Formula  Space group  Case  Method  Work function [eV]
SrPtSi  P-6m2  (11-22) surface  r2SCAN meta-GGA  3.36
SrCaTl  No. 62  (210) facet  DFT (PBEsol)  3.04
Zr3SiC  Cmcm  (130) surface  r2SCAN meta-GGA  3.90
ScW₂  No. 227  (210) facet  r2SCAN meta-GGA  3.62
CaGaP  No. 62  (101) facet  r2SCAN meta-GGA  3.02
Sc₆TeSe₂  No. 14  (011) facet  r2SCAN meta-GGA  3.83
D023 HfAl₃  No. 139  (112) facet  r2SCAN meta-GGA  4.24
Cr₃Rh₇  No. 12  (301̄) facet  r2SCAN meta-GGA  4.71
BiInS₂  No. 11  (100) facet  r2SCAN+rVV10  4.72
Hf₂CuGe₄  No. 63  (101) facet  r2SCAN+rVV10  4.35
Pd₃Te  No. 82  (110) facet  r2SCAN+rVV10  4.64
SrPd₄Sb₂  No. 136  (301) facet  r2SCAN meta-GGA  3.73
YPt₅Al₂  No. 139  (116) facet  r2SCAN meta-GGA  4.46
Na2PdP  Cmcm  (310) surface  DFT (PBEsol)  3.42
BaNiIn₂  No. 63  (010) facet, no spin  r2SCAN meta-GGA  1.89
Sc₅HfC₄  No. 12  (100) facet  r2SCAN meta-GGA  3.41
Fe4AlGe  C2/m  (010) surface  r2SCAN meta-GGA  4.55
tetragonal PtO  -  (001) facet  r2SCAN meta-GGA  5.73
BaHg₂Sn₂  No. 12  (401̄) facet  r2SCAN meta-GGA  3.49
La₄Cu₂O  No. 12  (201̄) facet  r2SCAN+rVV10  2.92
Ho₃N₂Se  No. 194  (101̄0) facet  r2SCAN meta-GGA  2.39
Sc3Zr2N4  C2/m  (001) surface  r2SCAN meta-GGA  3.53
TlHfTe₂  No. 164  (101̄2) facet  r2SCAN+rVV10  3.80
La₂Mn₂Co₁₅  No. 166  (011̄2) facet  r2SCAN meta-GGA  3.51